Simulation summary

the reaction BH3* → BH2* + H* on Ru(0001) precovered with 6.9 Cl per nm², 1.02 nm² cell
functional: r2SCAN+rVV10//rev-vdW-DF2
remark: the same calculation in rev-vdW-DF2 missed its lab check on clean surfaces' barriers; the saddle has no imaginary mode on a rigid slab; the saddle is mainly another motion than the bond's breaking
forward activation barrier from the adsorbed reactant: 0.13 eV
transition-state energy relative to the separately adsorbed products: 0.55 eV
ΔΔE_TS (covered − clean, each vs. gas phase): 1.44 eV